[rev-vdW-DF2//r²SCAN+rVV10] atomic F adsorbed on α-cristobalite SiO2(101) with 4.9 Si-H per nm², coverage 0.61 per nm², reacted: on 1 Si, H came loose from the slab, and in the surface 1 Si-H bond opened (remark: not checked against measurements; other products may be lower): reactive adsorption energy from the gas (negative if exothermic) = -2.92 eV